First-principles data

Crystal; System; Method; Remark; Mean bond length of F bound to 1 cation (at the polarization's negative face) [Å]; Mean Bader charge of F bound to 1 cation (at the polarization's negative face) [e]; Mean bond length of F bound to 2 cations (at the polarization's negative face) [Å]; Mean Bader charge of F bound to 2 cations (at the polarization's negative face) [e]; Mean bond length of O bound to 3 cations (at the polarization's negative face) [Å]; Mean Bader charge of O bound to 3 cations (at the polarization's negative face) [e]
free-standing (101) slab of polar orthorhombic (Pca21) Hf0.5Zr0.5O2 with 8 cation layers; polar axis along c, alternating Hf/Zr layers, 3 F⁻ added to the positive face and 3 F substituted for O on the negative face per 1×2 cell (74 Å²); r2SCAN+rVV10; not checked against measurements; 1.92; -0.71; 2.17; -0.79; 2.13; -1.31